Computed values

elemental silicon-II by WC => density of states within about 0.2 eV of the Fermi level 0.354 states/eV per atom, mean Fermi velocity 12.68 10⁵ m/s
trigonal ordered HgS0.5Se0.5 (P3m1), biaxial ε∥ = -2%, (0001) plane by WC => volume 27 Å³ per atom